Simulation summary

Q: What does HSE06 hybrid DFT give for a regular Si-Si bond near the interface of SiO2 on Si(001) (model 2) (1.9 Å into the Si from interface 1, total charge 0, reaction: Si-Si + NH3 → Si-NH2 + H-Si) (remark: one path at one site in one model; an end point may not be fully relaxed; more than one step, with one saddle converged; the path dips below its start; not checked against measurements)?
A: The forward activation energy is 1.88 eV.

Task: estimate the harmonic transition-state theory on rev-vdW-DF2 result for the reaction Rh(CH2CHCHCH2)(Cp)* + O* → Rh(CH2CHCHCH)(Cp)* + OH* on Rh(100) (remark: this method missed its lab check on barriers; an adsorbate's ring lies on the surface, and has nearly left its metal).
Answer: log10 of the forward rate constant in site⁻¹ s⁻¹ at 200 °C and unit coverages 1.1, log10 of the forward rate constant in site⁻¹ s⁻¹ at 300 °C and unit coverages 3.0, log10 of the forward rate constant in site⁻¹ s⁻¹ at 400 °C and unit coverages 4.3 and log10(k_rev/s⁻¹) at 300 °C, per site at unit coverages 0.4

Q: What does r2SCAN with half a core hole give for an O atom (neighbours Ga at 1.85 Å (which has 4 O), Ga at 1.92 Å (5 O), Zn at 2.02 Å (4 O)) in Ga-Zn-O in the amorphous phase (Ga:Zn at. ratio 5:1) (no defects, quench #8, broadening = 1 eV, energy calibrated to expt. ZnO peak) (remark: not checked against measurements; a learned potential made the glass)?
A: The O K-edge XANES peak height (absolute cross section, peak 1 of 3) is 1.23 Mb, the maximum cross-section σ_max of O K-edge absorption peak 2 of 3 is 0.93 Mb and the peak absorption cross section σ_peak at the oxygen K edge (3rd peak out of 3) is 0.96 Mb.

Task: estimate the PBEsol ΔSCF on r2SCAN geometries result for an oxygen vacancy next to lanthanum at the zirconium position in monoclinic zirconia (charge +1, on the O site with 3 Zr at 2.05 to 2.16 Å, atom: O with 2 Zr at 2.00 to 2.11 Å and 1 La at 2.23 Å, 2.2 Å from the defect) (remark: such values missed their lab check).
Answer: O 1s BE shift referenced to the same crystallographic site in the pristine host -0.13 eV and O 1s core-level shift with respect to the site-averaged pristine bulk value -0.36 eV

Q: What does r2SCAN meta-GGA give for a Zn atom (bonded to 4 O; 3.45 Å from the defect) at interstitial H (charge -1; as H on metal; nearest metals Zn at 1.7 Å, Zn at 1.7 Å, Zn at 2.2 Å, Zn at 2.8 Å and Zn at 3.4 Å) in amorphous Ga-Zn oxide (Ga:Zn = 1:5) (remark: such values missed their lab check; a learned potential made the glass; usually not the lowest form at this charge; the sign means little, as η is near 1)?
A: The C_Q (e²qQ/h) of ⁶⁷Zn is 16.2 MHz and the electric-field-gradient (EFG) asymmetry η is 0.95.

Task: estimate the HSE06 hybrid DFT result for Si on La's site next to Y on La's site in hexagonal La2O3 in P-3m1 (charge 0, spin 1/2, about Cs symmetry, nucleus: La with 7 O at 2.35 to 2.75 Å, 6.64 Å from the atom with the most spin, mean of 2 alike) (remark: this charge is never the stable one).
Answer: site spin magnetisation (Voronoi-cell integration) 0.003 electrons, d-projected spin magnetization within the atom's PAW sphere 0.002 electrons and f component of the site's PAW-sphere spin magnetisation 0.001 electrons

Task: estimate the RPBE//rev-vdW-DF2 result for the reaction HfCp2(NH)Cl2* → HfCp2Cl2* + NH* on Hf/N-terminated HfN(100) (remark: only an estimate, as no saddle converged).
Answer: ETS − EIS, with the adsorbed reactant as initial state 2.49 eV

Q: What does rev-vdW-DF2 on r2SCAN+rVV10 geometries give for the reaction Si-O + H2S → Si-SH + H-O of one molecule with one Si-O bond in Si₃₆O₇₅H₆ model of amorphous SiO₂ with a 1:6 OH-to-Si ratio (attack at the Si of one SiO4 unit, 1.61 Å bond picked for low final-state energy, leaving O shared by 2 Si with a bridging angle of 141°) (remark: the same calculation in r2SCAN+rVV10 missed its lab check on reaction energies; the glass is a bond-switching model)?
A: The energy of reaction from the separated gas molecule and glass, negative when energetically favored is 0.04 eV.

Task: estimate the r2SCAN + Kubo-Greenwood on PBEsol geometries result for amorphous Ti48Si12C40 (melt-quenched, atoms at rest) (remark: this method missed its lab check on glasses; some light atoms bonded to each other; a learned potential made the glass).
Answer: residual resistivity ρ0 235 μΩ cm

Task: estimate the DFT (PBEsol) result for S diffusion along the Σ19 (331)[1-10] symmetric tilt grain boundary in fcc Cu (remark: the same calculation in r2SCAN missed its lab check).
Answer: substitutional S energy relative to the most stable S site there 0.02 eV, relative stability of the S_Cu–V_Cu pair (energy above the most stable S state there) 0.54 eV and relative stability of the S interstitial/interstitialcy (energy above the lowest-energy S state there) 0.00 eV

Task: estimate the PBE0-D3(BJ)/SMD//B3LYP-D4 result for the aqueous cleavage of the Si-Cl bond of Si(SiH3)3-Cl (a cluster model of silicon after a halogen's etch) by HF2⁻ (2 further explicit waters, etchant at 1 mol/L, associative path) (remark: this method missed its lab check; in ωB97M-V/SMD it lies below a neighboring minimum, so is no barrier from that side).
Answer: Gibbs free energy of the first transition state (Si-F bond formation) relative to the separated reactants at 25 °C 25.2 kJ mol⁻¹

Q: What does r2SCAN meta-GGA give for antimony at the silicon position in orthorhombic iridium monosilicide in Pnma, #62?
A: The Bader charge on Sb is 0.79 e, the local magnetic moment on Sb is 0 μB, the relaxation volume ΔV_rel is 9.3 Å^3, the shortest antimony-iridium distance is 2.57 Å and the shortest antimony-silicon distance is 2.84 Å.

Q: What does r2SCAN on HSE06 geometries give for phosphorus at the silicon position next to gallium at the silicon position in alpha-quartz silica in P3₂21, #154 (charge +1, spin 1/2, about C1 symmetry, nucleus: O with 2 Si at 1.60 to 1.64 Å, 2.51 Å from the atom with the most spin) (remark: HSE06, which gave the structure, may spread the hole too far; in a test radical the isotropic part was over 25% off the all-electron value)?
A: The isotropic ¹⁷O hyperfine constant A_iso is -18.7 MHz and the axial component of the ¹⁷O hyperfine tensor, (A∥ − A_iso)/2 is -17.8 MHz.

Q: What does rev-vdW-DF2 give for an ordered monolayer of the thiol C18H38S (R-SH → RS* + H*, R = octadecyl, H* on a surface anion) on pristine MgO(100) (remark: not checked against measurements; a small difference, which magnifies errors; at one density or more, protons moved, so the layer isn't quite the equation's product)?
A: The reaction energy per additional molecule as coverage goes from 3.25 to 3.79 nm⁻² (negative if favourable) is -1.7 eV and the reaction energy per additional molecule as coverage goes from 3.79 to 4.55 nm⁻² (negative if favourable) is -2.4 eV.

Task: estimate the HSE06 hybrid DFT result for interstitial H near the amorphous SiO₂/β-Ga₂O₃(010) interface (0.6 Å from interface 2 in a-SiO₂, bonded to 1 O for q = +1 and to 1 Ga for q = -1) (remark: one site in one model; a metastable level; this method missed its lab check).
Answer: vertical level above valence band of β-Ga2O3 (charge 0 to -1) 3.34 eV, ionic relaxation energy in charge state -1 after a vertical transition from charge state 0 1.59 eV and mass-weighted structural difference between the equilibrium geometries in charge states 0 and -1 6.2 amu^½ Å

Task: estimate the r2SCAN meta-GGA result for Si₃Ge (space group P-4m2) in which S replaces 6.25% of the Ge atoms (7.5×10²⁰ cm⁻³) (ordered alloy, neutral dopants in a periodic supercell, undoped r2SCAN lattice parameters, -42m site symmetry) (remark: not checked against measurements).
Answer: avg. NN bond length at the S atom 2.465 Å, deviation of the sulfur position from the ideal site 0.00 Å and mean radius R1 of the replaced atom's first coordination shell in the dopant-free host 2.396 Å

Q: What does RPBE ΔSCF on r2SCAN+rVV10 geometries give for a Cl atom (in BCl2; bonded to B; accepting 2 H bonds from N; one of 2 alike) of the adsorbed product of the step N-H* + BCl3 → N-BCl2* + HCl on TiN(111), with a full layer of NH in the places of the next N (coverage 1.08 per nm²) (remark: its lab check passed, but had no case like this; an idealized termination; the product may have lower forms; the hole is probably overscreened in this small cell)?
A: The Cl 2p3/2 binding energy (referenced to the Fermi level, calibrated to one measured line) is 200.16 eV.

Q: What does DFT (PBEsol) give for wurtzite AlN with 16.7% Ca and 16.7% Zr on the cation sublattice ((0001) film, -1% biaxial strain, one Al₃₂Ca₈Zr₈N₄₈ SQS, lowest-barrier unconstrained switching path found, 48 f.u.) (remark: not checked against measurements)?
A: The polarization reversal barrier is 29.4 meV per formula unit.

Task: estimate the r2SCAN ΔSCF on HSE06 geometries result for an O atom (bonded to 4 Hf at 2.06 to 2.51 Å; 2.6 Å from the defect's centre; 4.3 Å into the amorphous HfO2 from the interface) at an O vacancy (charge -2; spin moment 2 μB; 5.1 Å into the amorphous HfO2 from the interface) in a stack of all-amorphous HfO₂-on-Al₂O₃ stack (remark: atoms' shifts narrowly missed their lab check; one small model of the interface; the mean of any spin-split line; includes a wider rearrangement of the stack).
Answer: O 1s XPS peak shift toward higher binding energy from the average position inside the amorphous HfO₂ before the defect is introduced -0.42 eV

Task: estimate the r2SCAN+rVV10//rev-vdW-DF2 result for H₂O on Si-terminated NbSi₂(10-12) with 13.7 O atoms per nm² preadsorbed (supercell area of 1.53 nm²) (remark: the same calculation in rev-vdW-DF2 missed its lab check on clean surfaces; the surface itself rearranges; the layer rearranges into a lower form than its reference; the layer has a lower arrangement that the search missed; may include a further rebuilding of the surface).
Answer: adsorption energy E_ads (negative = bound) -1.20 eV and shift in adsorption energy vs. the clean surface (positive if weaker) -0.65 eV

Task: estimate the r2SCAN meta-GGA result for an H atom (neighbours Ga at 1.67 Å (which has 4 O), Zn at 1.86 Å (4 O); nearest O at 2.43 and 2.50 Å) at an O vacancy holding one H (charge 0; as H on metal; the missing O was bonded to 2 Ga and 2 Zn; nearest metals Ga at 1.8 Å, Ga at 2.0 Å, Zn at 2.1 Å, Zn at 2.7 Å and Zn at 2.8 Å) in Ga-Zn-O in the amorphous phase (Ga:Zn at. ratio 2:1) (remark: a learned potential made the glass; this form is never the stable one in HSE06).
Answer: integrated s spin density within the atom's PAW sphere 0.042 electrons

Task: estimate the r2SCAN+rVV10 result for the reaction O-H* + O-Zr(C5H5)(NMe2)2* → (O)2Zr(C5H5)(NMe2)* + HNMe2 (later ligand exchange; following O-H* + ZrCp(NMe2)3 → O-Zr(C5H5)(NMe2)2* + HNMe2; the grafted Zr is bonded to one O of the surface) on Si(100)-(2×1), with one OH and one H on each dimer, and every OH on the same side of the row (1.18 nm² cell) (remark: may be largely strain).
Answer: change in outward dipole moment per cell from the pre-reaction to the post-reaction surface (any gaseous product removed) -0.04 e Å

Task: estimate the r2SCAN meta-GGA result for a Zn atom (bonded to 3 O; to 4 O without the defect; 2.25 Å from the defect) at an O vacancy with one H 3.7 Å away (charge -1; as H on metal; the missing O was bonded to 2 Ga and 1 Zn; the metals nearest to the vacant site are Zn at 1.4 Å, In at 1.9 Å, Zn at 2.3 Å, Ga at 3.0 Å and Zn at 3.3 Å) in amorphous In-Ga-Zn oxide (In:Ga:Zn = 1:1:2) (remark: not checked against measurements; a learned potential made the glass; metals trap two of the electrons, and in HSE06 such forms are almost never as stable as charge +1; without the cell's charged background, about 0.2 eV higher per unit of positive charge; with the core hole its sign may differ).
Answer: initial-state ΔBE(Zn 1s) vs. the Zn mean in the defect-free film 0.81 eV and ΔEB(Zn 1s, initial state) with respect to the same site in the defect-free cell 1.37 eV

Task: estimate the r2SCAN meta-GGA result for an O atom (bonded to 2 In and 2 Zn; 2.97 Å from the defect) at an O vacancy holding one H (charge -1; as H on metal; the missing O was bonded to 1 In and 2 Zn; nearest metals Zn at 1.9 Å, Zn at 2.0 Å, In at 2.4 Å, In at 2.7 Å and Zn at 2.8 Å) in amorphous mixed oxide of indium, gallium and zinc in the atomic proportions 5:1:6 (remark: such values missed their lab check; a learned potential made the glass; metals trap two of the electrons, and in HSE06 such forms are almost never as stable as charge +1; the sign means little, as η is near 1).
Answer: ¹⁷O quadrupole coupling constant (C_Q) 2.73 MHz and electric-field-gradient (EFG) asymmetry η 0.91